Calculated properties

compound	symmetry	theory	result
CoRh2Pt3	P21/m	DFT-r2SCAN	magnitude of the Co spin magnetic moment with spin-orbit coupling 2.30 μ_B; magnitude of the Rh spin magnetic moment with spin-orbit coupling 0.77 μ_B; magnitude of the Pt spin magnetic moment with spin-orbit coupling 0.30 μ_B; total spin mag. moment incl. SO coupling 4.53 μB per formula unit
SrCuCrTe$_3$	Cmcm, #63	r2SCAN+rVV10	magnitude of the Cr spin magnetic moment with spin-orbit coupling 3.37 μ_B; total spin mag. moment incl. SO coupling 3.09 μB per formula unit
Li2BiNpSe4	P2/m	DFT-r2SCAN	magnitude of the Np spin magnetic moment with spin-orbit coupling 3.58 μ_B; total spin mag. moment incl. SO coupling 3.87 μB per formula unit
Sr$_2$UPuO$_6$	P2$_1$/c, #14	r2SCAN+U	magnitude of the U spin magnetic moment with spin-orbit coupling 0.89 μ_B; magnitude of the Pu spin magnetic moment with spin-orbit coupling 4.18 μ_B; total spin mag. moment incl. SO coupling 5.79 μB per formula unit
Rb4PbNp3O12	Im-3m	r2SCAN+U	magnitude of the Np spin magnetic moment with spin-orbit coupling 0.91 μ_B
Fe$_2$Pt$_9$Zn	P4/mmm, #123	DFT-r2SCAN	magnitude of the Fe spin magnetic moment with spin-orbit coupling 3.57 μ_B
RbNiIrCl$_6$	P312, #149	r2SCAN+U+rVV10	magnitude of the Ni spin magnetic moment with spin-orbit coupling 1.68 μ_B; total spin mag. moment incl. SO coupling 2.00 μB per formula unit
Rb2Cu2PuTe4	C2/m	r2SCAN+rVV10	magnitude of the Pu spin magnetic moment with spin-orbit coupling 4.50 μ_B; total spin mag. moment incl. SO coupling 4.21 μB per formula unit
VPd6Au5	Immm	DFT-r2SCAN	magnitude of the V spin magnetic moment with spin-orbit coupling 1.84 μ_B
Ca$_2$CoSn$_8$	P4/mmm, #123	DFT-r2SCAN	magnitude of the Co spin magnetic moment with spin-orbit coupling 0.54 μ_B
MnTeI	Pmmn	r2SCAN+rVV10	magnitude of the Mn spin magnetic moment with spin-orbit coupling 4.12 μ_B; magnitude of the Te spin magnetic moment with spin-orbit coupling 0.18 μ_B; total spin mag. moment incl. SO coupling 4.03 μB per formula unit
MnNpBr6	R-3	r2SCAN+U+rVV10	magnitude of the Mn spin magnetic moment with spin-orbit coupling 4.54 μ_B; magnitude of the Np spin magnetic moment with spin-orbit coupling 2.89 μ_B; total spin mag. moment incl. SO coupling 7.88 μB per formula unit
PbEuI$_4$	C2/m, #12	r2SCAN+rVV10	magnitude of the Eu spin magnetic moment with spin-orbit coupling 6.89 μ_B; total spin mag. moment incl. SO coupling 6.97 μB per formula unit
Hf6MnCo5	Cmmm	DFT-r2SCAN	magnitude of the Hf spin magnetic moment with spin-orbit coupling 0.17 μ_B; magnitude of the Mn spin magnetic moment with spin-orbit coupling 0.29 μ_B; magnitude of the Co spin magnetic moment with spin-orbit coupling 1.34 μ_B; total spin mag. moment incl. SO coupling 4.30 μB per formula unit
Tl2PuI4Br2	P-1	r2SCAN+U	magnitude of the Pu spin magnetic moment with spin-orbit coupling 3.99 μ_B
MnNpBr$_5$	C2/c, #15	r2SCAN+U+rVV10	magnitude of the Mn spin magnetic moment with spin-orbit coupling 4.44 μ_B; magnitude of the Np spin magnetic moment with spin-orbit coupling 3.65 μ_B; total spin mag. moment incl. SO coupling 8.88 μB per formula unit